We ran r2SCAN on ordered Ba0.5Ca0.5CuSi (P-3m1) (remark: metallic, and in good metals electrons carry most of the heat) and found that its electronic contribution to the thermal conductivity at 300 K (Wiedemann–Franz law) is 33 W/(m K), its K/G is 2.08, its longitudinal speed of sound is 4.77 km/s, its transverse acoustic velocity is 2.58 km/s, its mean sound speed is 2.88 km/s, its Debye temperature (ΘD) is 304 K and its minimum lattice thermal conductivity is 0.69 W/(m K).